DFT results

crystal & symmetry & case & method & remark & A$_{iso}$(²⁹Si) [MHz] & anisotropic ²⁹Si hyperfine constant b (A∥ = a + 2b) [MHz] \\
\hline
4H-SiC & P63mc & Sc on Si's site next to interstitial O, 4H polytype, charge +1, spin 1, on the quasi-cubic site of Si, about C1 symmetry, nucleus: Si with 4 C at 1.83 to 1.88 Å, 1.83 Å from the atom with the most spin, mean of 2 alike & r2SCAN on HSE06 geometries & the ground state is unsure; the isotropic part lacks core polarization & 13.1 & -0.32 \\
diamond cubic Si & Fd-3m & Au on Si's site next to In on Si's site, charge +1, spin 1/2, about Cs symmetry, nucleus: Si with 4 Si at 2.35 to 2.36 Å, 3.76 Å from the atom with the most spin & hybrid DFT (HSE06) & the isotropic part lacks core polarization & -9.74 & -3.29 \\
β-silicon nitride & - & O$_{N}$–Hf$_{Si}$, charge 0, spin 1/2, on the N site with 3 Si at a mean 1.73 Å, about Cs symmetry, nucleus: Si with 1 O at 1.70 Å and 3 N at 1.70 to 1.71 Å, 3.29 Å from the atom with the most spin & PBEsol on HSE06 geometries & this charge is never the stable one; the isotropic part lacks core polarization & -11.2 & -1.16 \\
alpha-quartz SiO2 & P3221 & Ga on Si's site next to interstitial Li, charge +1, spin 1/2, about C1 symmetry, nucleus: Si with 4 O at 1.60 to 1.64 Å, 3.8 Å from the atom with the most spin & r2SCAN on HSE06 geometries & HSE06, which gave the structure, may spread the hole too far; the isotropic part lacks core polarization & 6.13 & -0.41 \\
zinc-blende SiGe & F-43m & interstitial Mn, an ordered alloy, charge +1, spin 2, about C3v symmetry, nucleus: Si with 4 Ge at 2.39 to 2.40 Å, 4.61 Å from the atom with the most spin, mean of 6 alike & DD-PBE0 on HSE06 geometries & the isotropic part lacks core polarization & -2.72 & -0.30 \\